First-principles data

LaNiGa$_2$ in Cmcm
functional: phonons alone in r2SCAN, at 300 K
electron mean free path λ at 300 K (r2SCAN): 2.4 nm

ordered Rb$_2$Mg$_{1.5}$Hg$_{1.5}$Te$_4$ in I222, temperature: 300
functional: Boltzmann equation in r2SCAN+rVV10
average lattice thermal conductivity at 300 K (r2SCAN+rVV10): 0.29 W/m·K
smallest principal value of the lattice thermal conductivity tensor at 300 K from the Boltzmann transport equation with r²SCAN: 0.24 W/m·K
κ$_{ph}$ anisotropy ratio (max/min, 300 K, r2SCAN-BTE): 1.40
average phonon broadening relative to mode frequency at 300 K from the BTE with the r2SCAN functional: 7.67 %
fraction of the phonon thermal conductivity carried by interband tunneling at 300 K (r2SCAN BTE): 37.59 %

W$_3$Ge$_2$ in I4/mmm
functional: DFT-PBEsol
E$_{form}$: 0.03 eV/atom

α-tin monoxide
functional: r2SCANh
theoretical bandgap: 0.78 eV
lab value: band gap = 0.7 eV (indirect, approximate)